Q: What does LAK with a full core hole on r²SCAN geometries give for an O atom (neighbours Ga at 1.81 Å (which has 4 O), In at 2.09 Å (6 O), In at 2.14 Å (6 O)) in amorphous InGaZnO4 (cooled at 270 K/ps) (defect-free, quenched sample 6, 1 eV broadening, energy scale calibrated to ZnO's measured peak) (remark: such values missed their lab check; a learned potential made the glass)?
A: The photon energy at which the O K-edge absorption cross section first reaches 0.25 Mb is 532.24 eV, the O K-edge XAS intensity-weighted average energy (IWAE, 528–548 eV) is 538.43 eV, the position of the 1st of 3 absorption peaks at the O K edge is 534.5 eV, the energy position of oxygen K-edge XANES peak 2 of 3 is 536.9 eV and the O K-edge absorption peak energy (3rd of 3 peaks) is 539.4 eV.